DFT results

beta-triboron silicide, Al<sub>Si</sub> center, site multiplicity 8, Wyckoff letter h, frac. coords 0 0.15 0.0 by r²SCAN with HSE06 band edges (remark: further charges may be stable) -> unpaired electrons (charge 0) 1, unpaired electrons (charge -1) 0.00
Cs2TeI6 (Fm-3m), Cs vacancy by r²SCAN+rVV10 with HSE06 band edges (remark: further charges may be stable) -> zero phonon line (electron capture at charge 0) 1.34 eV, relaxation energy (electron capture at charge 0) 0.85 eV, mean phonon energy (electron capture at charge 0) 12 meV, lower bound on the Huang Rhys factor (electron capture at charge 0) 71.1, classical barrier to nonradiative capture (electron capture at charge 0) 0.07 eV
LuYO<sub>2</sub>(O<sub>2</sub>) (#8), (010) surface plane, LuYO2(O2)-terminated, with LuYO2(O2) beneath, from the bulk band edges by r²SCAN -> electron affinity 0.42 eV
K<sub>7</sub>O<sub>2</sub>I<sub>3</sub> (#65) by r²SCAN+rVV10 -> nearest neighbours (K–O) 2.52 Å, nearest neighbours (K–I) 3.60 Å
HgSnSe (#67), (111) surface plane, terminated by a half layer of Hg, with Sn beneath by r²SCAN+rVV10 -> work function 4.04 eV
barium hexatitanate (BaTi<sub>6</sub>O<sub>13</sub>) (#2), (001) surface plane, BaO-terminated, with 3 O beneath, from the bulk band edges by r²SCAN -> electron affinity 3.57 eV
Li<sub>5</sub>NBr<sub>2</sub> (#71), (001) surface plane, Br-terminated, with 2 Li beneath by r²SCAN -> outer atoms move out from slab middle (Br) -0.05 Å
Ba<sub>2</sub>TiSi<sub>2</sub>O<sub>8</sub> (#100), (100) surface plane, O-terminated, with Ba beneath, from the bulk band edges by HSE -> electron affinity 1.50 eV
YZnAsO (#129), Y<sub>Zn</sub> center by r²SCAN with HSE06 band edges -> zero phonon line (hole capture at charge -1) 1.03 eV, relaxation energy (hole capture at charge -1) 0.47 eV, mean phonon energy (hole capture at charge -1) 21 meV, classical barrier to nonradiative capture (hole capture at charge -1) 0.17 eV, emission peak if radiative (hole capture at charge -1) 0.57 eV, emission width at 300 K (hole capture at charge -1) 0.38 eV
MgRh3 (Imm2), (011) surface, ending in Mg over Rh by r²SCAN -> work function 4.33 eV
hexagonal delafossite copper scandium oxide, Zr<sub>Sc</sub> center, Δμ at the growth limit of lowest defect ΔH<sub>f</sub> by r²SCAN with HSE06 band edges -> formation energy with Fermi level at valence band top (charge +1) -0.26 eV, formation energy with Fermi level at valence band top (charge 0) 2.33 eV, formation energy with Fermi level at valence band top (charge -1) 4.70 eV
magnesium thioaluminate (MgAl<sub>2</sub>S<sub>4</sub>) (#62), Vac<sub>Al</sub> center, lattice site 4a (0 0 0), growth environment most favourable for its incorporation by r²SCAN with HSE06 band edges -> formation energy with Fermi level at valence band top (charge +3) 0.60 eV, formation energy with Fermi level at valence band top (charge +2) 1.16 eV, formation energy with Fermi level at valence band top (charge +1) 2.03 eV, formation energy with Fermi level at valence band top (charge -1) 4.30 eV, formation energy with Fermi level at valence band top (charge -2) 6.18 eV, formation energy with Fermi level at valence band top (charge -3) 8.44 eV
monoclinic gallia, Ti<sub>Ga</sub>–C<sub>O</sub> pair by r²SCAN (remark: the host may rearrange around C_O(+2)) -> binding energy (positive if they attract) (C_O(+2) + Ti_Ga(+1) → C_O–Ti_Ga(+3)) -0.68 eV
magnesium orthovanadate (Mg<sub>3</sub>V<sub>2</sub>O<sub>8</sub>) (#166), Cl<sub>O</sub> center, site multiplicity 18, Wyckoff letter h, frac. coords 0.15 0.85 0.58 by r²SCAN with HSE06 band edges -> unpaired electrons (charge +1) 0.00, unpaired electrons (charge 0) 1
NASICON-type SrMo<sub>2</sub>(PO<sub>4</sub>)<sub>3</sub> by r²SCAN -> volume 13.9 Å³/atom
Ta<sub>4</sub>MoC<sub>4</sub> (#87) by r²SCAN -> theoretical band gap 0.00 eV
TbRu2Ge2 (I4/mmm), (101) surface, ending in Ge over Ru by r²SCAN -> outer atoms move out from slab middle (Ge) 0.03 Å
Si2(CN2)N2 (Aea2), Ti on C's site, in equilibrium with the phases into which the crystal would decompose by r²SCAN with HSE06 band edges -> formation energy with Fermi level at valence band top (charge +2) 2.25 eV, formation energy with Fermi level at valence band top (charge +1) 2.26 eV, formation energy with Fermi level at valence band top (charge 0) 3.89 eV, formation energy with Fermi level at valence band top (charge -1) 8.15 eV, formation energy with Fermi level at valence band top (charge -2) 12.53 eV, formation energy with Fermi level at valence band top (charge -3) 17.79 eV
pseudocubic Si3P4 (P-43m), P vacancy by r²SCAN with HSE06 band edges -> emission width at 300 K (electron capture at charge +1) 0.26 eV
sapphire (aluminium oxide), N<sub>O</sub>–C<sub>Al</sub> pair by HSE (remark: C_Al–N_O(-4) has rearranged away from the named sites; C_Al–N_O(-4) may not be converged; C_Al–N_O(-6) can rearrange into a lower defect; C_Al–N_O(-6) has rearranged away from the named sites; some electrons of C_Al–N_O(-6) may be the host's own; C_Al–N_O(-6) may not be converged; the host may rearrange around C_Al–N_O(-6); the host may rearrange around C_Al–N_O(-4)) -> transition level above valence band (-4/-6) 7.92 eV, transition level below conduction band (-4/-6) 0.18 eV
carborundum (SiC) (#216), Mo<sub>i</sub> diffusion, 3C, net charge 0 by HSE -> migration barrier (in all three dimensions) 2.73 eV
Cu2MgSiSe2S2 (Fmm2), N on Se's site by HSE (remark: further charges may be stable) -> transition level above valence band (0/-1) 0.54 eV, transition level below conduction band (0/-1) 1.87 eV
PtSm2BaO5 (P4/mbm, #127), samarium-on-platinum antisite defect by HSE (remark: 4f levels left out) -> transition level above valence band (+1/-1) 2.87 eV, transition level below conduction band (+1/-1) 1.03 eV
YSc<sub>3</sub>O<sub>6</sub> (#206), Zr<sub>Sc</sub> center by DD-RSH-CAM -> transition level above valence band (+1/-1) 6.10 eV, transition level below conduction band (+1/-1) 0.97 eV